According to HSE, Chevrel-phase Mo3Se4 (r2SCAN-relaxed structure) (remark: this method found a gap on its coarse mesh, which may be false) has a mean Fermi velocity of 2.22 ×10⁵ m/s.
At the rev-vdW-DF2//r2SCAN+rVV10 level, the etch step SF4(g) → F (on 1 Ga) + SF3 (on 1 Ga and 1 N) (SF4 breaking its S-F bond) on adsorbate-free GaN(10-10) (simulation box with 0.99 nm² in-plane area) (remark: not checked against measurements) shows a reaction energy (from the separated reactants to the product) of -2.06 eV.
According to transition-state theory on optB88-vdW//r2SCAN+rVV10, the reaction [C3H4F3S]* + MoO2Cl2 → Cl* + [C3H4F3S]MoO2Cl at a full inhibitor layer of CF3C2H4SH (bound by CF3C2H4SH + NH2* → C3H4SF3* + NH3; 3.4 per nm²) on amorphous Si3N4 surface with 4.3 NH2 nm⁻² and 4.3 NH nm⁻² (lateral cell area 1.16 nm², under 10 Pa of gas) (remark: not checked against measurements; its edge-sharing tetrahedra may be unusually reactive; one patch of a glass that a learned potential made; the slab has a lower form; with estimated vibrations) has a Arrhenius activation energy of desorption of the gaseous product (400 °C) of 1.10 eV and a log10 of the rate constant of desorption of the gaseous product in s⁻¹ (400 °C) of 10.9.
According to r2SCAN+rVV10, a free-standing (010) slab of monoclinic (P21/c) ZrO2 with 6 cation layers (2 Cl in place of one O, substitution density 1 per 27 Å² on each surface) (remark: not checked against measurements; the k-mesh can miss a band edge) has an ionisation energy (mean of both faces) of 7.89 eV, an electron affinity (mean of both faces) of 4.45 eV and a calculated band gap (counting any surface states) of 3.44 eV.
According to r2SCAN + a Boltzmann size-effect model, α-tungsten disilicide ((001) single crystal, in-plane transport perpendicular to [100], fully diffuse surface scattering (p = 0)) (remark: not checked against measurements; its bulk resistivity comes from a calculation that missed its lab check) has a square-wire resistivity at 295 K (5 nm wide) of 91.4 μΩ cm, a square-wire resistivity at 295 K (10 nm wide) of 54.0 μΩ cm and a square-wire resistivity at 295 K (20 nm wide) of 34.0 μΩ cm.
At the optB88-vdW on rev-vdW-DF2 geometries level, an ordered monolayer of the sulfonic acid C18H38O3S (R-SO3H → RSO3* + H*, R = octadecyl, H* on a surface anion) on pristine (001) facet of monoclinic-phase WO3 (remark: this kind of calculation missed its lab check; at one density or more, protons moved, so the layer isn't quite the equation's product) shows a packing density with the lowest energy per molecule (out of 1.84 and 3.69) of 3.69 molecules/nm².
According to rev-vdW-DF2, the reaction Al(C2H5)3(g) + Co(CO)3(NO)(g) → CoAl(s) + 3 C2H4(g) + 3 CO(g) + 3/2 H2(g) + NO(g) (remark: this method missed its lab check, putting depositions too far uphill) has an electronic reaction energy of 5.31 eV, a reaction free energy with each gas at 1 bar (200 °C) of 0.62 eV, a reaction free energy with each gas at 1 bar (300 °C) of -0.22 eV and a reaction free energy with each gas at 1 bar (400 °C) of -1.06 eV.
According to ωB97X-D3(BJ), gaseous CrMe⁺ (quintet, cation of: methylchromium) has a zero-point energy of 0.922 eV, a lowest harmonic wavenumber of 514 cm-1 and a highest harmonic wavenumber of 3140 cm-1.
At the PBEsol at r2SCAN's lattice level, silicon-site vanadium neighboring carbon-site sulfur in 4H-silicon carbide (4H polytype, charge +2, Cs but nearly C3v symmetry, atom: the defect's S, with 3 Si and 1 V as neighbours) shows a single-atom (Einstein) wavenumber (stiffest axis, with all other atoms held) of 386 cm-1.
At the r2SCAN+rVV10//rev-vdW-DF2 level, the reaction SiH4* → SiH3* + H* on Ni/Si-terminated NiSi(111) precovered with 1.3 (Cp) per nm² (slab area 1.54 × 10⁻¹⁴ cm² per cell) (remark: the same calculation in rev-vdW-DF2 missed its lab check on clean surfaces' barriers; the barrier may be too low, as DFT didn't follow the whole path; the clean surface's cell may differ in width; the clean surface's value is doubtful; it binds differently on the clean surface; the top lies below the separated reactants or products) shows an energy of the transition state less that on the clean surface, both relative to the gas of -0.18 eV.
At the r2SCAN+rVV10 level, a loss peak (mostly the O-H stretch of hydrogen-bonded OH bonded to Hf and Si) in the infrared difference spectrum (after less before, reacting groups only, field normal to the surface, 20 cm-1 line width) of the step O-H* + O-HfCl3* → (O)2HfCl2* + HCl (earlier: HfCl4 binds at O-H and loses Cl as HCl) on amorphous SiO2 with 4.1 OH per nm² (1.5 nm² cell) (remark: such values missed their lab check in r2SCAN+rVV10; one small patch, and a learned potential made the glass; the product may have lower forms) shows a harmonic wavenumber of 3461 cm-1.
According to HSE06 on r2SCAN geometries, an H atom (of a hydroxyl; nearest O at 0.972 and 2.28 Å; its O has Zn at 2.01 Å (which has 4 O), In at 2.26 Å (6 O), In at 2.29 Å (3 O)) at interstitial H (charge -1; as a hydroxyl; nearest metals Zn at 2.4 Å, Ga at 2.6 Å, In at 2.6 Å, In at 2.7 Å and Ga at 2.9 Å) in low-density a-InGaZnO4 (ρ = 5.24 g/cm³) (remark: such values missed their lab check, which had only other elements; a learned potential made the glass; metals trap two of the electrons, and in HSE06 such forms are almost never as stable as charge +1) has a quadrupole coupling C_Q of ²H of 0.282 MHz and a field-gradient asymmetry η of 0.04.
According to GGA-PBEsol, the β-Sn (213) twin GB (remark: the same calculation in r2SCAN missed its lab check; a lower structure may exist; may depend on the cell's size; sensitive to the k-points) has a grain boundary energy of 0.272 J/m².
At the ωB97M-V//ωB97X-D3(BJ) level, the gas-phase Cl-loss channel [PCl4]⁺ → [PCl3]⁺ + Cl (remark: not checked against measurements) shows a dissociation energy at 0 K of 3.85 eV.
At the ωB97M-V/SMD//B3LYP-D4 level, the third transition state in the aqueous oxidation of the Si-Si bond of Si(OH)3-SiH3 (a cluster model of silicon) by H2O2 with HCl (3 further explicit waters, etchant at 1 mol/L, its parts already together, multistep oxidation; at this point: Si-O forms, Si-Si breaks, O-O breaks and H transfer) shows a Si-Si Wiberg bond order (bond to the leaving group) of 0.66, an intrinsic atomic orbital charge on the central Si of 1.61 e and an intrinsic atomic orbital charge on the leaving Si of 0.30 e.
At the rev-vdW-DF2 level, Al(CH3)I adsorbed on the (110) facet of Al3Ti with Al as the terminating layer shows a shortest bond from adsorbate Al to surface Ti of 2.68 Å, a shortest bond from adsorbate Al to surface Al of 2.84 Å, a shortest bond from adsorbate I to surface Al of 2.78 Å, a Al-C bond length within the adsorbate of 1.98 Å, a C-H bond length within the adsorbate of 1.10 Å and a Al-I bond length within the adsorbate of 2.85 Å.